DFT results

| Crystal | Symmetry | Functional | Result |
|---|---|---|---|
| TaPt2Cu | P4/mmm | M06-SX | calculated band gap 0.00 eV |
| Ba2RuFeO6 | Fm-3m, cubic | TASK | net magnetic moment 0.47 μB per atom |
| Sr2MgAsPO8 | R3m, rhombohedral | PBEsol | formation energy -2.41 eV per atom |
| MgCd2SSe2 | Imm2 | PBEsol | formation energy -0.82 eV per atom |